{"formula": "amorphous SiO2 with 2.1 OSiMe3 and 2.1 OH per nm²", "case": "C atom (in C5H10O2; bonded to 4 C) of reacted tBuCOOH (turned into C6H13O2 (with CH3 from the slab, on Si)), coverage 0.69 per nm²", "xc": "r²SCAN ΔSCF on r²SCAN+rVV10 geometries", "remark": "its lab check passed, but had no case like this; one small patch, and a learned potential made the glass; the surface is metastable, as it has a lower form; other products may be lower", "core-level C 1s binding energy (from the vacuum level of the adsorbate-free surface, calibrated to one measured line) [eV]": 289.66}
{"formula": "Si(100)-(2×1) with every dimer capped by one OH and one H, the OH groups aligned on one side of the row", "case": "C atom (bonded to 3 H and N; one of 6 alike) of intact adsorbed Al(NMe2)3, at a coverage of 0.85/nm²", "xc": "PBEsol ΔSCF on r²SCAN+rVV10 geometries", "remark": "its lab check passed, but had no case like this; the surface is metastable, as it has a lower form; at best metastable, as a reacted form is lower", "core-level C 1s binding energy (from the vacuum level of the adsorbate-free surface, calibrated to one measured line) [eV]": 289.76}
{"formula": "clean Ta(110)", "case": "C atom (bonded to 3 H and Si; one of 3 alike) of intact adsorbed SiMe3Cl, at a coverage of 0.81/nm²", "xc": "PBEsol ΔSCF on r²SCAN+rVV10 geometries", "remark": "its lab check passed, but had no case like this; at best metastable, as a reacted form is lower; the hole is probably overscreened in this small cell; a charge-transfer final state, so the main line may lie higher", "core-level C 1s binding energy (from the Fermi level, calibrated to one measured line) [eV]": 285.05}
{"formula": "bare anatase TiO2(101)", "case": "C atom (bonded to O and Mo; one of 6 alike) of intact adsorbed Mo(CO)6, coverage 0.86 per nm²", "xc": "PBEsol ΔSCF on r²SCAN+rVV10 geometries", "remark": "its lab check passed, but had no case like this", "core-level C 1s binding energy (from the vacuum level of the adsorbate-free surface, calibrated to one measured line) [eV]": 293.13}
{"formula": "hydroxyl-terminated beta-Ga2O3 (010) surface carrying 5.8 OH/nm² at terminal sites and 5.8 OH/nm² at bridging sites", "case": "C atom (in C9H21O3Ti; bonded to H, O and 2 C; C-O 1.41 Å, C-C 1.52 Å) of the adsorbed product of the step O-H* + Ti(OiPr)4 → O-Ti(OiPr)3* + iPrOH, at a coverage of 0.73/nm²", "xc": "r²SCAN ΔSCF on r²SCAN+rVV10 geometries", "remark": "its lab check passed, but had no case like this; the product may have lower forms", "core-level C 1s binding energy (from the vacuum level of the adsorbate-free surface, calibrated to one measured line) [eV]": 291.97}
{"formula": "hydroxylated α-Al2O3(0001) surface with 15.3 bridging OH groups per nm²", "case": "C atom (bonded to 3 H and N; one of 6 alike) of intact adsorbed Al(NMe2)3, at a coverage of 0.73/nm²", "xc": "HSE06 ΔSCF on r²SCAN+rVV10 geometries", "remark": "its lab check passed, but had no case like this", "core-level C 1s binding energy (from the vacuum level of the adsorbate-free surface, calibrated to one measured line) [eV]": 289.24}
{"formula": "bare AlN(10-10)", "case": "C atom (bonded to H and 2 C, and to N of the surface) of intact adsorbed Ru(EtCp)2, coverage 0.59 per nm²", "xc": "HSE06 ΔSCF on r²SCAN+rVV10 geometries", "remark": "its lab check passed, but had no case like this; partly dissociated, with a bond stretched by over 18%", "core-level C 1s binding energy (from the vacuum level of the adsorbate-free surface, calibrated to one measured line) [eV]": 290.82}
{"formula": "clean W(110)", "case": "C atom (bonded to 3 H and C) of intact adsorbed BuSH, at a coverage of 0.88/nm²", "xc": "RPBE ΔSCF on r²SCAN+rVV10 geometries", "remark": "its lab check passed, but had no case like this; at best metastable, as a reacted form is lower; the hole is probably overscreened in this small cell", "core-level C 1s binding energy (from the Fermi level, calibrated to one measured line) [eV]": 285.01}
{"formula": "(001)-oriented monoclinic HfO2 after surface hydroxylation (7.6 × 10¹⁴ OH/cm² in bridging sites)", "case": "C atom (bonded to O and 2 C, and to O of the surface) of intact adsorbed hexafluoroacetylacetone (enol), at a coverage of 0.95/nm²", "xc": "HSE06 ΔSCF on r²SCAN+rVV10 geometries", "remark": "its lab check passed, but had no case like this; at best metastable, as a reacted form is lower", "core-level C 1s binding energy (from the vacuum level of the adsorbate-free surface, calibrated to one measured line) [eV]": 294.32}
{"formula": "clean Mo(110)", "case": "C atom (in C10H24N3W; bonded to N and 3 C; one of 2 alike) of reacted W(NtBu)2(NMe2)2 (split into C10H24N3W (on Mo) and C2H6N (on Mo)), at a coverage of 0.65/nm²", "xc": "r²SCAN ΔSCF on r²SCAN+rVV10 geometries", "remark": "its lab check passed, but had no case like this; other products may be lower", "core-level C 1s binding energy (from the Fermi level, calibrated to one measured line) [eV]": 286.14}
{"formula": "bare monoclinic ZrO2(-111)", "case": "C atom (bonded to 3 H and C; 2.1 Å above the adsorbate-free surface's top heavy atom; one of 2 alike) of intact adsorbed GaEt3, coverage 0.75 per nm²", "xc": "PBEsol ΔSCF on r²SCAN+rVV10 geometries", "remark": "its lab check passed, but had no case like this", "core-level C 1s binding energy (from the vacuum level of the adsorbate-free surface, calibrated to one measured line) [eV]": 289.17}
{"formula": "bare θ-TaN(0001), ending in Ta", "case": "C atom (in C4H12NSi; bonded to 3 H and Si, and to Ta of the surface) of reacted SiMe3(NMe2) (split into C4H12NSi (on Ta), CH2 (on Ta) and H (on Ta)), at a coverage of 1.12/nm²", "xc": "r²SCAN ΔSCF on r²SCAN+rVV10 geometries", "remark": "its lab check passed, but had no case like this; the surface is metastable, as it has a lower form; other products may be lower", "core-level C 1s binding energy (from the Fermi level, calibrated to one measured line) [eV]": 283.87}